DFT results

## amorphous SiO₂ surface with an OH density of 4.1 nm⁻², reaction C2H3O2* + H* → AcOH at a full inhibitor layer of acetic acid (bound by AcOH + OH* → C2H3O2* + H2O; 3.4 per nm²), 1.45 nm² supercell
transition-state theory on r2SCAN+rVV10 results
remark: this method missed its lab check on layers' densities and losses; one patch of a glass that a learned potential made; the loss may only thin the layer; the slab has a lower form
log10(net TOF / s⁻¹) at 150 °C, without competing reactions: -4.1
log10(net TOF / s⁻¹) at 250 °C, without competing reactions: -0.8
log10(net TOF / s⁻¹) at 350 °C, without competing reactions: 1.5
log10(net TOF / s⁻¹) at 450 °C, without competing reactions: 3.1